We ran r²SCAN on YScRh2Ga4 [Amm2] and found that its E_f is -0.82 eV/atom.
When FeClO2 [P2/c] is calculated with r²SCAN+U, the NN Cl–O separation is 1.96 Å and the NN Fe–O separation is 2.06 Å.
We ran r²SCAN+rVV10 on Cs3HgBr6 [Cmc2_1] and found that its calculated Eg is 0.00 eV.
We ran HSE06 on BiCdSe2Br [C2/m] and found that its calculated Eg is 2.02 eV.
When MgZrV2O6 [P1] is calculated with r²SCAN+U, the effective electron mass along a direction 14° from [010] is 12 mₑ, the electron m* at 13° relative to the a–b plane normal is 23 mₑ and the effective electron mass at 23° to the [110] direction is 48 mₑ.
When NaRuOBr4 [C2/m] is calculated with r²SCAN+rVV10, the total magnetic moment per atom is 0.00 μ_B/atom.
We ran r²SCAN on LaYAu [P4/nmm] and found that its average Bader volume of La is 29.6 Å^3, its average Bader volume of Y is 17.6 Å^3 and its average Bader volume of Au is 42.0 Å^3.
We ran r²SCAN on VFeB4 [P6/mmm] and found that its ratio of absorption cross-section to particle volume for a small sphere suspended in water at wavelengths of 400 to 700 nm is 15 μm²/μm³ and its ratio of absorption cross-section to particle volume for a small sphere suspended in water at wavelengths of 700 to 1350 nm is 3.3 μm²/μm³.
When SrAcAgTe3 [P2_1/m] is calculated with r²SCAN+rVV10, the principal EFG component Vzz at the Ag site is 2.44 ×10²¹ V/m², the quadrupole asymmetry parameter for silver is 0.07, the principal EFG component Vzz at the Sr site is -2.11 ×10²¹ V/m², the quadrupole asymmetry parameter for strontium is 0.49, the unsigned quadrupole coupling constant (QCC) of Sr is 15.6 MHz and the highest NQR transition frequency for Sr is 2.54 MHz.
We ran r²SCAN on BaAgIn2 [R3m] and found that its average Bader volume of Ba is 32.4 Å^3, its average Bader volume of Ag is 26.8 Å^3 and its average Bader volume of In is 32.8 Å^3.
We ran r²SCAN on Zr3RhAl3 [Cmcm] and found that its absorptive part of the interband relative permittivity at 0.5 eV is 52, its absorptive part of the interband relative permittivity at 0.75 eV is 36, its absorptive part of the interband relative permittivity at 1 eV is 33, its absorptive part of the interband relative permittivity at 1.25 eV is 29, its absorptive part of the interband relative permittivity at 1.5 eV is 22 and its absorptive part of the interband relative permittivity at 2 eV is 17.
We ran r²SCAN with spin–orbit coupling on Rb3TlO2 [Pmmn] and found that its energy separation of the spin-split valence bands is 0.00 meV, its valence-band linear Rashba/Dresselhaus spin-splitting coefficient is 0.00 eV Å, its spin splitting ΔCB is 0.00 meV and its coefficient α of the linear-in-k spin splitting in the conduction band is 0.00 eV Å.